First-principles data

With r2SCAN, we obtain for holmium copper antimonide (Ho3Cu3Sb4) (space group I-43d) (temperature: 300 K) a 50% thermal conductivity accumulation frequency of 34 cm⁻¹ and a 90% thermal conductivity accumulation frequency of 108 cm⁻¹.

Calculations on CaAsP (space group Pm) (temperature: 300 K) with r2SCAN yield a 50% thermal conductivity accumulation frequency of 60 cm⁻¹ and a 90% thermal conductivity accumulation frequency of 142 cm⁻¹.

With r2SCAN, we obtain for C54 RuAl2 (temperature: 300 K) a 50% thermal conductivity accumulation frequency of 112 cm⁻¹ and a 90% thermal conductivity accumulation frequency of 264 cm⁻¹.

With r2SCAN, we obtain for Na2ZnSiO4 (space group Pc) (at 300 K) a 50% thermal conductivity accumulation frequency of 54 cm⁻¹ and a 90% thermal conductivity accumulation frequency of 133 cm⁻¹.

With r2SCAN+rVV10, we obtain for ordered SrTe0.75Se0.25 (space group P2/c) (temperature: 600 K) a 50% thermal conductivity accumulation frequency of 46 cm⁻¹ and a 90% thermal conductivity accumulation frequency of 89 cm⁻¹.

With r2SCAN, we obtain for BaZrSi2O7 (space group P21/c) (temperature: 600 K) a 50% thermal conductivity accumulation frequency of 48 cm⁻¹ and a 90% thermal conductivity accumulation frequency of 203 cm⁻¹.

Calculations on cesium copper sulfide (CsCuS) (space group Cmcm) (temperature: 300 K) with r2SCAN+rVV10 yield a 50% thermal conductivity accumulation frequency of 29 cm⁻¹ and a 90% thermal conductivity accumulation frequency of 263 cm⁻¹.

With r2SCAN, we obtain for CuBSeS (space group Cc) (at 600 K) a 50% thermal conductivity accumulation frequency of 47 cm⁻¹ and a 90% thermal conductivity accumulation frequency of 110 cm⁻¹.

With r2SCAN+rVV10, we obtain for SbS2 (space group C2/m) (temperature: 300 K) a 50% thermal conductivity accumulation frequency of 46 cm⁻¹ and a 90% thermal conductivity accumulation frequency of 115 cm⁻¹.

With r2SCAN+rVV10, we obtain for Ga2SeS2 (space group I41md) (temperature: 300 K) a 50% thermal conductivity accumulation frequency of 29 cm⁻¹ and a 90% thermal conductivity accumulation frequency of 138 cm⁻¹.

Calculations on strontium scandium gallium selenide (Sr2ScGaSe5) (space group Cmc21) (temperature: 600 K) with r2SCAN+rVV10 yield a 50% thermal conductivity accumulation frequency of 43 cm⁻¹ and a 90% thermal conductivity accumulation frequency of 119 cm⁻¹.

Calculations on Pt2GeO6 (space group C2/m) (temperature: 300 K) with r2SCAN+rVV10 yield a 50% thermal conductivity accumulation frequency of 83 cm⁻¹ and a 90% thermal conductivity accumulation frequency of 188 cm⁻¹.